Calculated properties

Al substituting for Mg (next to 4 Ag and 4 Mg) in Mg2LaAg (F-43m) (1 in 16) was studied in DFT-r2SCAN, where its density of states within about 0.4 eV of the Fermi energy equals 0.498 states/eV per atom.